Simulation summary

| formula | case | functional | remark | result |
|---|---|---|---|---|
| InGaZnO4 (amorphous, low density, 4.75 g/cm³) | Zn atom (bonded to 4 O; 2.85 Å from the defect) at interstitial H (charge -1; as H on metal; nearest metals In at 1.7 Å, Zn at 2.8 Å, Ga at 3.6 Å and Ga at 3.8 Å) | LAK on r2SCAN geometries | such values missed their lab check; a learned potential made the glass; usually not the lowest form at this charge; the sign means little, as η is near 1 | ⁶⁷Zn quadrupole coupling constant (C_Q) 11.6 MHz |
| amorphous In-Ga-Zn oxide (In:Ga:Zn = 1:3:6) | Zn atom (bonded to 4 O; 3.94 Å from the defect) at an O vacancy holding one H (charge +1; as H on metal; the missing O was bonded to 1 In, 2 Ga and 1 Zn; nearest metals Ga at 1.8 Å, Zn at 1.9 Å, In at 2.6 Å, Ga at 2.9 Å and Ga at 3.3 Å) | r²SCAN | such values missed their lab check; a learned potential made the glass; includes a lasting rearrangement of the glass | ⁶⁷Zn quadrupole coupling constant (C_Q) -27.9 MHz; asymmetry parameter η of the electric field gradient tensor 0.60 |
| a-InGaZnO (In:Ga:Zn = 1:3:2) | Zn atom (bonded to 4 O; 3.99 Å from the defect) at an O vacancy (charge +2; the missing O was bonded to 1 In, 1 Ga and 1 Zn; nearest metals Zn at 2.4 Å, In at 2.9 Å, Ga at 3.2 Å, Ga at 3.3 Å and Ga at 3.4 Å) | r²SCAN | such values missed their lab check; a learned potential made the glass | ⁶⁷Zn quadrupole coupling constant (C_Q) 37.1 MHz; asymmetry parameter η of the electric field gradient tensor 0.37 |
| a-InGaZnO (In:Ga:Zn = 1:1:4) | Zn atom (bonded to 4 O at 1.90 to 2.03 Å) (the lower in coupling of 2 such), pristine structure from quench run 3 | LAK on r2SCAN geometries | such values missed their lab check; a learned potential made the glass; the sign means little, as η is near 1 | ⁶⁷Zn quadrupole coupling constant (C_Q) 20.3 MHz |